First-principles data

crystal & system & theory & remark & result \\
\hline
uncovered (110) face of molybdenum & Ta atom (bonded to 4 N, and to Mo of the surface) of intact adsorbed Ta(NtBu)(NEt2)3, adsorbate coverage of 0.65 per nm² & PBEsol ΔSCF on r2SCAN+rVV10 geometries & not checked against measurements; less sure for a transition metal in a compound & core-level Ta 4f7/2 binding-energy shift (relative to Ta bonded to 4 N in gaseous Ta(NtBu)(NEt2)3, after adding the adsorbate-free surface's work function) -0.54 eV \\
distorted, bare (100) slab of cubic TaN & surface Ta atom (bonded to 4 N, and to O and C of the adsorbate; 0.5 Å below the adsorbate-free surface's top heavy atom; one of 2 alike) beside intact adsorbed CO2, adsorbate coverage of 0.65 per nm² & RPBE ΔSCF on r2SCAN+rVV10 geometries & its lab check passed, but had no case like this; the thin slab distorts; the surface is metastable, as it has a lower form; the slab is probably too thin, so it may be 0.4 eV off; a bond of the surface opens & core-level Ta 4f7/2 binding-energy shift (relative to the substrate's own line) -0.23 eV \\
β-Si3N4(0001) with 6.0 OH and 6.0 NH per nm² & Ta atom (bonded to 5 Cl, and to O of the surface) of intact adsorbed TaCl5, coverage 0.67 per nm² & HSE06 ΔSCF on r2SCAN+rVV10 geometries & not checked against measurements; the surface is metastable, as it has a lower form; a bond of the surface opens; less sure, as electrons probably drifted into a level that the hole pulls down; less sure for a transition metal in a compound & core-level Ta 4f7/2 binding-energy shift (relative to Ta bonded to 5 Cl in gaseous TaCl5) -1.49 eV \\
a-Ta$_{2}$O$_{5}$ (4.7 OH/nm²) & surface Ta atom (bonded to 5 O, and to O of the adsorbate; 1.9 Å below the adsorbate-free surface's top heavy atom) beside reacted acetic acid (split into C2H3O2 (on Ta) and H (on O)), adsorbate coverage of 0.79 per nm² & PBEsol ΔSCF on r2SCAN+rVV10 geometries & its lab check passed, but had no case like this; one small patch, and a learned potential made the glass; the surface is metastable, as it has a lower form; other products may be lower; less sure for a transition metal in a compound & core-level Ta 4f7/2 binding-energy shift (relative to the substrate's own line) 0.09 eV \\
bare m-HfO$_{2}$(001) surface & Ta atom (in Cl4Ta; bonded to 4 Cl, and to 2 O of the surface) of reacted TaCl5 (split into Cl4Ta (on Hf and O) and Cl (on Hf)), adsorbate coverage of 0.95 per nm² & HSE06 ΔSCF on r2SCAN+rVV10 geometries & not checked against measurements; the surface is metastable, as it has a lower form; other products may be lower; less sure for a transition metal in a compound & core-level Ta 4f7/2 binding-energy shift (relative to Ta bonded to 5 Cl in gaseous TaCl5) -1.48 eV \\
(111) face of TiN with NH filling all positions of the missing next nitrogen layer & Ta atom (in C8H24N4Ta; bonded to 4 N, and to N of the surface) of the adsorbed product of the step N-H* + Ta(NMe2)5 → N-Ta(NMe2)4* + HNMe2, adsorbate coverage of 1.08 per nm² & RPBE ΔSCF on r2SCAN+rVV10 geometries & not checked against measurements; an idealized termination; the product may have lower forms; less sure for a transition metal in a compound & core-level Ta 4f7/2 binding-energy shift (relative to Ta bonded to 5 N in gaseous Ta(NMe2)5, after adding the adsorbate-free surface's work function) -2.02 eV \\